DFT results

- Li₃ZnScS₄ in Pm: DFT (PBEsol) magnetization M 0.00 Bohr magnetons per atom
- CrSeF in I4₁md: DFT (PBE) magnetization M 1.00 Bohr magnetons per atom